Simulation summary

r2SCAN+rVV10//rev-vdW-DF2 gives the reaction Ir(acac)(CO)2* → Ir(CH3C(O)CHC(CH2)O)(CO)2* + H* on Ir(100) (acac: acetylacetonate) (remark: this method puts whole depositions too far uphill) a reaction energy with each species adsorbed separately of -1.06 eV.
HSE06 ΔSCF on r2SCAN+rVV10 geometries gives a surface Si atom (bonded to 2 Si and Ge, and to Cl and Ti of the adsorbate; 0.7 Å below the adsorbate-free surface's top heavy atom) beside reacted TiCl4 (split into Cl3Ti (on Ge and Si) and Cl (on Si)) on buckled-dimer Si0.5Ge0.5(100)p(2×2) surface without adsorbates (surface coverage 0.82 nm⁻²) (remark: its lab check passed, but had no case like this; one random arrangement of the alloy; other products may be lower) a Si 2p3/2 BE (vs. E_vac of the adsorbate-free surface, one-point calibration to experiment) of 105.11 eV and a silicon 2p3/2 core-electron binding energy shift (ΔCEBE) from the same level in the substrate of 0.89 eV.
HSE06 on r2SCAN geometries gives an O atom (bonded to 1 In, 1 Ga and 1 Zn; 2.79 Å from the defect) at an O vacancy holding one H (charge +1; as H on metal; the missing O was bonded to 3 In; nearest metals In at 2.0 Å, In at 2.1 Å, In at 2.4 Å, Ga at 3.1 Å and Zn at 3.3 Å) in amorphous In-Ga-Zn oxide (In:Ga:Zn = 2:3:1) (remark: such values missed their lab check; a learned potential made the glass) an oxygen-17 quadrupolar coupling C_Q of 5.56 MHz.
r2SCAN meta-GGA gives polar orthorhombic Hf0.75Zr0.25O2 with Ti substituting for 6.25% of the cations (zero stress, one Hf23Zr7Ti2O64 special quasirandom structure (SQS)) (remark: not checked against measurements) an a-axis lattice parameter of 5.252 Å, a b of 5.020 Å and a unit-cell edge c of 5.055 Å.
PBEsol ΔSCF on HSE06+D3(BJ) geometries gives an S atom (bonded to 1 O at 1.51 Å and 3 Mo at 2.36 to 2.40 Å; 1.5 Å from the defect's centre; 1.4 Å into the monolayer MoS2 from the interface) at an O dangling bond (backed by two Al) (charge +1; 0.1 Å into the amorphous Al2O3 from the interface) in a stack of amorphous Al2O3 on monolayer MoS2 (remark: atoms' shifts narrowly missed their lab check; one small model of the interface; includes a wider rearrangement of the stack; atoms move off their sites; the defect has rebonded away from its first site) a S 2p binding energy shift with respect to the same atom without the defect of 2.60 eV, a ΔE_B^initial(S 2p) vs. the same atom without the defect of 2.42 eV and a S 2p chemical shift due to final-state effects, relative to the same atom in the defect-free system of 0.18 eV.
collision-limit rate theory on r2SCAN-D4//ωB97X-D3(BJ) predicts that the protonolysis reaction IrCl(CO)3 + (CH3)3CNH2 → Ir((CH3)3CNH)(CO)3 + HCl in the gas phase (remark: the same calculation in ωB97M-V missed its lab check on rates; no saddle was found, and the real rate may be far lower) has a log10 of the upper-bound bimolecular rate constant in cm³/(molecule·s) at 100 °C (high-pressure limit) of -22.2, a log10 of the upper-bound bimolecular rate constant in cm³/(molecule·s) at 200 °C (high-pressure limit) of -19.9, a log10 of the upper-bound bimolecular rate constant in cm³/(molecule·s) at 300 °C (high-pressure limit) of -18.3 and a log10 of the upper-bound bimolecular rate constant in cm³/(molecule·s) at 400 °C (high-pressure limit) of -17.2.
RPBE//rev-vdW-DF2 predicts that SiH3SiH2 adsorbed on Ru/Si-terminated CsCl-type RuSi(110) precovered with 7.2 Cl per nm² (0.97 nm² cell) (remark: the same calculation in rev-vdW-DF2 missed its lab check on clean surfaces; the surface itself rearranges; an adsorbate has partly split; a bond is so stretched that an adsorbate may be little more than its pieces; an adsorbed state may be short-lived; the clean surface was searched harder than the layer) has a change in adsorption energy relative to the clean surface (positive = weaker binding) of 1.73 eV.
ωB97X-D3(BJ) gives gaseous Hf((CH3)3CNH)(N(CH3)2)3 a μ of 0.17 D.
r2SCAN with a full core hole predicts that an O atom (neighbours Zn at 1.89 Å (which has 4 O), Zn at 1.91 Å (4 O), In at 2.03 Å (6 O)) in amorphous indium gallium zinc oxide with an atomic ratio of In:Ga:Zn = 1:1:2 (pristine, quenched model 5, 1 eV broadening, energies calibrated against the measured ZnO peak) (remark: such values missed their lab check; a learned potential made the glass) has an oxygen K-edge photoabsorption onset (defined by σ reaching 0.25 Mb) of 531.71 eV, an O K-edge XAS intensity-weighted average energy (IWAE, 528–548 eV) of 538.66 eV, a photon energy of the 1st of 5 absorption maxima at the oxygen K edge of 533.7 eV, a position of the 2nd of 5 oxygen K-edge absorption peaks of 536.2 eV, an energy of the 3rd of 5 peaks in the O K-edge XAS spectrum of 538.3 eV and a 4th peak energy in O K-XANES (of 5 peaks) of 540.5 eV.
r2SCAN on HSE06 geometries predicts that a complex of Zn incorporated on the Al sublattice and Zr incorporated on the Al sublattice in alpha-Al2O3 (charge -1, spin 1/2, about C1 symmetry, nucleus: O with 3 Al at 1.81 to 1.94 Å and 1 Zr at 2.10 Å, 2.1 Å from the atom with the most spin) has an eQV_zz/h at the ¹⁷O nucleus of 2.25 MHz and a Voronoi spin population of the atom of 0.065 electrons.
HSE06 hybrid DFT gives O on N's site next to interstitial H in wurtzite AlN (space group P63mc) (net spin 0 μB at charge +2 and 1 μB at charge +1, in a metastable form at charge +2) (remark: one charge is never the lowest (negative U); the pair isn't bound at some charges; one vibration describes it poorly; from an extrapolated curve; such values missed their lab check) a Huang–Rhys factor S for relaxation in charge state +1 from the geometry of charge state +2 of 37.
PBEsol ΔSCF on r2SCAN+rVV10 geometries gives a surface O atom (bonded to Si, and to Si of the adsorbate; accepting an H bond from O; 0.1 Å above the adsorbate-free surface's top heavy atom) beside the adsorbed product of the step O-H* + SiH3(NiPr2) → O-SiH3* + HNiPr2 on α-SiO2(0001) (quartz) with 9.7 geminal Si–OH groups per nm² (surface coverage 0.70 nm⁻²) (remark: its lab check passed, but had no case like this; the product may have lower forms) an O 1s BE (vs. E_vac of the adsorbate-free surface, one-point calibration to experiment) of 538.17 eV and an oxygen 1s core-electron binding energy shift (ΔCEBE) from the same level in the substrate of 0.19 eV.
HSE06 hybrid DFT gives Sn-on-Ga substitutional defect near the amorphous HfO2/amorphous InGaZnO4 heterointerface (at a depth of 1.1 Å in amorphous InGaZnO4 from interface 1, 5-fold coordinated by O) (remark: one site in one model; shallow levels aren't counted; a lower state of another sort isn't counted) an equilibrium charge state over the entire bandgap of amorphous InGaZnO4 of 1 e.
harmonic transition-state theory on RPBE//rev-vdW-DF2 predicts that the reaction MoO2(acac)2* → MoO2(acac)* + acac* on Mo(110) precovered with 11.4 Si per nm² (1.75 nm² cell, acac: acetylacetonate) (remark: the barrier may be too high, as the path starts above the reactants' lowest state; DFT didn't follow the whole path; may be too fast, as any rise to the separated fragments isn't counted) has a log10 of the forward rate constant in s⁻¹ at 200 °C of -6.7, a log10 of the forward rate constant in s⁻¹ at 300 °C of -3.4, a log10 of the forward rate constant in s⁻¹ at 400 °C of -1.1 and a reactive sticking coefficient at 300 °C (log10) of -9.4.
r2SCAN meta-GGA predicts that an In atom (bonded to 5 O; 2.93 Å from the defect) at interstitial H (charge -1; as a hydroxyl; nearest metals Ga at 2.5 Å, In at 2.7 Å, In at 2.9 Å, In at 2.9 Å and In at 2.9 Å) in amorphous In-Ga-Zn oxide (In:Ga:Zn = 10:1:1) (remark: not checked against measurements; a learned potential made the glass; metals trap two of the electrons, and in HSE06 such forms are almost never as stable as charge +1; without the cell's charged background, about 0.2 eV higher per unit of positive charge; with the core hole its sign may differ) has an In 1s binding energy shift without final-state effects, relative to the In average in the defect-free film of -0.37 eV and an In 1s binding energy shift without final-state effects, relative to the same atom in the absence of the defect of 0.17 eV.
HSE06 ΔSCF on r2SCAN+rVV10 geometries gives an N atom (bonded to 2 C and Sn) of intact adsorbed Sn(NMe2)4 on clean (100)-oriented MgO surface (surface coverage 0.71 nm⁻²) (remark: its lab check passed, but had no case like this) a N 1s BE (vs. E_vac of the adsorbate-free surface, one-point calibration to experiment) of 402.18 eV.